{"compound": "a 6-layer stack of MoS2 in AbA CaC AbA CaC AbA BcB stacking", "system": "sites lettered from the bottom, anions in capitals", "method": "rev-vdW-DF2 with spin-orbit coupling", "remark": "not checked against measurements", "mean electrostatic potential at layer 2's atoms minus layer 1's (from the bottom) [mV]": 70.4, "mean electrostatic potential at layer 3's atoms minus layer 2's (from the bottom) [mV]": -60.3, "mean electrostatic potential at layer 4's atoms minus layer 3's (from the bottom) [mV]": 60.5, "mean electrostatic potential at layer 5's atoms minus layer 4's (from the bottom) [mV]": -62.3, "mean electrostatic potential at layer 6's atoms minus layer 5's (from the bottom) [mV]": -71.5}
{"compound": "5-layer stack of H-MoTe2 in AbA CaC AbA BcB CaC stacking", "system": "bottom-up stacking notation, uppercase anions", "method": "optB86b-vdW", "remark": "not checked against measurements", "mean electrostatic potential at layer 2's atoms minus layer 1's (from the bottom) [mV]": 60.7, "mean electrostatic potential at layer 3's atoms minus layer 2's (from the bottom) [mV]": -54.2, "mean electrostatic potential at layer 4's atoms minus layer 3's (from the bottom) [mV]": -57.2, "mean electrostatic potential at layer 5's atoms minus layer 4's (from the bottom) [mV]": -63.8}
{"compound": "6-layer WSe2 in AbA BcB CaC BcB CaC AbA stacking", "system": "bottom-up stacking notation, uppercase anions", "method": "rev-vdW-DF2 with spin-orbit coupling", "remark": "not checked against measurements", "mean electrostatic potential at layer 2's atoms minus layer 1's (from the bottom) [mV]": -42.5, "mean electrostatic potential at layer 3's atoms minus layer 2's (from the bottom) [mV]": -50.9, "mean electrostatic potential at layer 4's atoms minus layer 3's (from the bottom) [mV]": 49.3, "mean electrostatic potential at layer 5's atoms minus layer 4's (from the bottom) [mV]": -51.7, "mean electrostatic potential at layer 6's atoms minus layer 5's (from the bottom) [mV]": -61.5}